When CdGaPS [R3m] (at 600 K) is calculated with r2SCAN meta-GGA, the frequency below which heat is carried in 100 nm grains (50%) is 71 cm-1 and the frequency below which heat is carried in 100 nm grains (90%) is 130 cm-1. We ran r2SCAN + spin-orbit coupling on cubic Si7C [P-43m] (remark: The undoped crystal's own electrons and holes change the coefficient by 10 μV/K or more up to 10²⁰ per cm³ at 300 K, up to 10²⁰ at 600 K and up to 10²⁰ at 900 K, and the second set's often at heavier doping and lower temperature too. Those values hang on the overlap, and on giving electrons and holes the same relaxation time. r2SCAN can close a real gap. HSE06 gives these bands a gap of 0.20 eV) and found that its undoped Seebeck coefficient with scattering by density of states (300 K) is -61 μV/K, its undoped Seebeck coefficient with scattering by density of states (600 K) is -57 μV/K and its undoped Seebeck coefficient with scattering by density of states (900 K) is -36 μV/K. We ran r2SCAN meta-GGA on Ba3Mn2S7 [I4/mmm] (at 300 K) and found that its frequency below which heat is carried (50%) is 51 cm-1 and its frequency below which heat is carried (90%) is 192 cm-1. We ran r2SCAN + spin-orbit coupling on electrons in BaCu4S3 [Cmcm] (remark: The undoped crystal's own electrons and holes change the coefficient by 10 μV/K or more up to 10¹⁸ per cm³ at 300 K, up to 10¹⁹ at 600 K and up to 10¹⁹ at 900 K, and the second set's often at heavier doping and lower temperature too. Those values hang on the gap, and on giving electrons and holes the same relaxation time. r2SCAN usually makes a gap too narrow. HSE06 gives these bands a gap of 0.88 eV) and found that its Seebeck coefficient at 900 K (doping 1e+18 per cm³) is -34 μV/K, its Seebeck coefficient at 900 K (doping 1e+19 per cm³) is -88 μV/K and its Seebeck coefficient at 900 K (doping 1e+20 per cm³) is -134 μV/K.